DFT results

| crystal | space group | method | remark | energy of mixing from ZnS and ZnSe in the F-43m structure [meV/atom] |
|---|---|---|---|---|
| Zn4Se3S | P-43m | PBE | doubtful: it includes the strain energy of another functional's geometry | 7.257 |